Q: What does B1WC give for MgTiIrAl (F-43m)?
A: The calculated band gap is 1.77 eV.

Task: estimate the GGA-PBEsol result for Y4Au3Zn (P4/mmm).
Answer: density of states within about 0.2 eV of the Fermi level 0.656 states/eV per atom, shear modulus (Hill average) 35.06 GPa, Young's modulus (Hill average) 92.71 GPa, elastic constant C11 123.7 GPa, elastic constant C12 70.98 GPa and elastic constant C13 66.40 GPa

Q: What does GGA-PBEsol give for H4SnNI3 (R3)?
A: The electron effective mass is 0.25 electron masses.

Task: estimate the GGA-PBEsol result for Al2Hf2O7 (C2/m).
Answer: calculated smallest direct gap 3.529 eV

Q: What does r²SCAN give for ordered Hf0.5Zr0.25Ti0.25Si (Pm) (uniaxial strain ε = -1.5% along [100])?
A: The volume is 16.5 Å³ per atom.

Task: estimate the r²SCAN result for K2LiTiCl6 (P-3m1).
Answer: magnetic moment 0.10 μB per atom

Task: estimate the GGA-PBEsol result for Fe4Ni (I4/m) (remark: doubtful: the average over energy may be far from the value at the Fermi level itself, and can even change the other way).
Answer: density of states within about 0.2 eV of the Fermi level 1.029 states/eV per atom

Task: estimate the DD-RSH-CAM result for Li6UO6 (R-3m).
Answer: calculated smallest direct gap 6.581 eV